{"compound": "Pb2ZnO2Cl2", "space_group": "C2/m", "method": "r2SCAN+rVV10 shifted to the HSE06 gap", "long-wavelength refractive index": 2.17, "electronic dielectric constant": 4.72, "589 nm refractive index": 2.25, "long-wavelength Δn": 0.057, "birefringence value (Δn) at λ = 589 nm": 0.066, "Abbe no.": 21}
{"compound": "monoclinic Ca2RuSn2", "space_group": "C2/m", "system": "119Sn Mössbauer parameters", "method": "DFT-r2SCAN", "mean isomer shift δ with respect to CaSnO3 or SnO2 [mm/s]": 1.87}
{"compound": "tetragonal Ti2Ni9Zn", "space_group": "P4/mmm", "method": "DFT-r2SCAN", "elastic tensor component C11 [GPa]": 294, "elastic tensor component C12 [GPa]": 160, "elastic tensor component C13 [GPa]": 167, "elastic tensor component C33 [GPa]": 285, "elastic tensor component C44 [GPa]": 136, "elastic tensor component C66 [GPa]": 135}
{"compound": "Al2SnOBr6", "space_group": "P21/c", "method": "r2SCAN+rVV10", "minimum Al–O interatomic distance [angstrom]": 1.76, "minimum Al–Br interatomic distance [angstrom]": 2.27, "minimum Sn–Br interatomic distance [angstrom]": 2.76}
{"compound": "tetragonal Tl4Zn3F10", "space_group": "I4/mmm", "method": "DFT-r2SCAN", "incompressibility K [GPa]": 59.7}
{"compound": "tetragonal La2AgAl3Ge4", "space_group": "P-4m2", "method": "DFT-HSE06", "calculated bandgap energy [eV]": 0.00}
{"compound": "Cs2Ce2USe6", "space_group": "C2/m", "method": "r2SCAN+rVV10", "magnetic moment [Bohr magnetons per atom]": 0.00}
{"compound": "tetragonal AlVAsO6", "space_group": "P42nm", "method": "r2SCAN+U", "Al 3p PDOS per atom integrated over occupied states": 0.6, "aluminum 3p band centre (filled states only, valence band top at zero) [eV]": -4.90, "V 3d PDOS per atom integrated over occupied states": 2.9, "vanadium 3d band centre (filled states only, valence band top at zero) [eV]": -2.86, "As 4s PDOS per atom integrated over occupied states": 0.7, "arsenic 4s band centre (filled states only, valence band top at zero) [eV]": -10.18}